{"formula": "near-interfacial nitrogen vacancy in the Si3N4/Si(001) system", "case": "depth in a-Si3N4 = 2.1 Å, relative to interface 1", "xc": "HISS", "remark": "one site in one model; one charge is only metastable; the defect moves or rebonds away from this site; the same calculation in HSE06 missed its lab check", "+1/0 CTL with respect to the VBM of Si [eV]": 2.21, "+1/-1 CTL with respect to the VBM of Si [eV]": 1.95}
{"formula": "V_O–H complex near the a-Al2O3/a-SiO2 interface", "case": "depth in a-SiO2 = 0.5 Å, relative to interface 1", "xc": "r2SCAN", "remark": "one site in one model; an unsure charge correction; not checked against measurements", "DFT reaction energy of passivation against H2 molecules, E_F at mid-gap in amorphous Al2O3 (negative values exothermic) [eV]": -0.77}
{"formula": "monoclinic gallium sesquioxide", "case": "sulfur atom occupying an oxygen lattice site (S_{O}), O site type: 3 × Ga at mean 1.91 Å, spin polarization 1 μB at q = +3 and 0 μB at q = +2", "xc": "r2SCAN", "remark": "one charge is never the lowest (negative U); one charge would lose its carrier to a band; this method missed its lab check", "E(2+/3+) - E_VBM [eV]": -0.19, "E_CBM - E(2+/3+) [eV]": 3.21}
{"formula": "amorphous In-Ga oxide (In:Ga = 1:5)", "case": "Ga atom (bonded to 6 O; to 5 O without the defect; 3.88 Å from the defect) at interstitial H (charge -1; as H on metal; nearest metals Ga at 1.6 Å, In at 2.1 Å, Ga at 3.0 Å, Ga at 3.0 Å and Ga at 3.3 Å)", "xc": "HSE06 on r2SCAN geometries", "remark": "such values missed their lab check; a learned potential made the glass; usually not the lowest form at this charge; the sign means little, as η is near 1", "NQCC C_Q for Ga-71 [MHz]": -4.4}
{"formula": "gaseous RhCp(C2H4)2", "case": "name: (cyclopentadienyl)bis(ethylene)rhodium", "xc": "binary-encounter-Bethe (BEB) theory on G0W0 levels//ωB97X-D3(BJ)", "remark": "not checked against measurements", "peak value of the total electron ionisation cross-section Q_ion [Å²]": 31.8, "electron energy at the ionization cross section maximum [eV]": 70}
{"formula": "CO2 dissociation to CO + O on Ir(211) with 7.3 preadsorbed CO per nm²", "case": "in-plane cell area 1.09 nm²", "xc": "optB88-vdW//rev-vdW-DF2", "remark": "the same calculation in rev-vdW-DF2 missed its lab check on clean surfaces' barriers; the layer has a lower arrangement that the search missed; the barrier may be too high, as the path starts above the reactants' lowest state; counts from the reactant's rearranged layer", "E_a,app (from the gas-phase reactant) [eV]": 0.52, "ΔE_TS relative to the clean surface (gas-phase reference for both) [eV]": 0.74}
{"formula": "shorted FeCAP made of (001)-oriented Pca21 Hf0.5Zr0.5O2 and W(110) electrodes", "case": "8 cation planes thick, ordered alloy, bcc W strained to fit the film, abrupt single-domain model, polarization counted from cubic fluorite, polarized from bottom to top, with one added H atom in the bottom electrode, one per 79 Å², neutral cell, planes counted from the interface that the polarization points away from", "xc": "r2SCAN+rVV10", "remark": "not checked against measurements", "N(E_F) in cation plane 1 [per eV per cation]": 0.098, "N(E_F) in cation plane 2 [per eV per cation]": 0.0057, "N(E_F) in cation plane 3 [per eV per cation]": 0.00030, "N(E_F) in cation plane 4 [per eV per cation]": 2.3e-05, "N(E_F) in cation plane 5 [per eV per cation]": 5.1e-05, "N(E_F) in cation plane 6 [per eV per cation]": 0.00061}
{"formula": "amorphous In-Ga oxide (In:Ga = 1:1)", "case": "O atom (bonded to 2 In and 2 Ga; 3.55 Å from the defect) at an O vacancy holding two H (charge 0; as two H on metals; the missing O was bonded to 2 In and 2 Ga; nearest metals Ga at 2.2 Å, Ga at 2.2 Å, In at 2.3 Å, In at 2.8 Å and In at 3.4 Å)", "xc": "LAK on r2SCAN geometries", "remark": "such values missed their lab check; a learned potential made the glass", "¹⁷O quadrupole coupling C_Q (eQV_zz/h) [MHz]": -3.15}